DFT results

Compound & Symmetry & System & Method & Remark & Net moment [μB per atom] & experiment \\
\hline
Ce$_2$Ru$_3$Pt$_3$B$_4$ & #191 & +1.5% uniaxial strain along [0001] & DFT-PBEsol & doubtful & 0.0 & - \\
MnFePd & I4mm & - & DFT-PBE & - & 0.0 & - \\
MnGa & #123 & on the lattice of TiGa & DFT (LDA) & - & 1.3 & - \\
cubic LaCoO$_3$ & #221 & at 2.5 GPa & HSEsol & doubtful & 0.0 & LaCoO3 (phase not stated): saturation moment per atom = 0.12 μB (10 K, tensile-strained epitaxial film on LSAT(110), magnetization curve) \\
γ-Ni & - & - & PW91 & - & 0.6 & saturation moment per atom = 0.606 μB (fcc, 0 K) \\
CsNiSnF$_7$ & #63 & - & DFT-r2SCAN & - & 0.2 & - \\
HfTiV2O8 & P2 & at 4.5 GPa & DFT-PBEsol & - & 0.2 & - \\
FeSe & #194 & - & DFT-PBEsol & - & 0.9 & - \\
LaGd$_3$O$_4$Cl$_4$ & #38 & - & PBE+U & - & 0.0 & - \\
Cu3Cr2NiO6 & C2/m & - & PBE+U & - & 0.6 & - \\
FePd$_2$Pt & #47 & - & DFT-PBE & - & 1.0 & - \\
Cs$_4$V$_2$S$_5$ & #8 & - & DFT (LDA) & - & 0.4 & - \\
Ba$_3$Ti$_3$O$_8$ & #12 & +2% uniaxial strain along [100] & DFT-PBE & - & 0.1 & - \\
Pb$_2$CoZnSe$_4$ & #123 & - & PBE+U & doubtful & 0.2 & - \\
SrNi$_4$Sn$_2$ & #140 & - & DFT-PBE & - & 0.0 & - \\
Hg$_2$CrO$_4$ & #139 & - & WC & - & 0.1 & - \\
BaCo$_2$As$_2$ & #139 & +1.5% biaxial strain in the (001) plane & DFT-PBEsol & - & 0.1 & - \\
Cu$_2$CoSnSe$_4$ & #42 & - & DFT-PBEsol & - & 0.0 & - \\
Fe7Ni & Im-3m & +1.6% biaxial strain in the (111) plane, other dimensions held & DFT-PBE & - & 2.3 & - \\
Sr2RuNbO6 & I4/m & +1.5% biaxial strain in the (001) plane, other dimensions held & DFT-r2SCAN & - & 0.1 & - \\
Sr2OsGaO6 & Fm-3m & - & DFT (LDA) & not the ground state & 0.2 & - \\
V$_2$SbAsS$_6$ & #8 & - & PBE+D3(BJ) & - & 0.4 & - \\
Fe3CoNi8 & P2/m & - & DFT-PBE & - & 1.2 & - \\
FeCo$_3$PtNi$_3$ & #115 & +1.6% uniaxial strain along [001] & DFT-PBE & - & 1.2 & - \\